Computed values

formula & case & theory & remark & stable charge state q at E_F = E_V (amorphous In2O3) [e] \\
\hline
O vacancy with added S near the amorphous HfO2/amorphous In2O3 interface & in the amorphous In2O3, 0.6 Å away from interface 1 & TASK & one site in one model; shallow levels aren't counted; the passivant doesn't stay bonded at the defect; includes a wider rearrangement of the stack; a more oxidized form may be more stable & 6 \\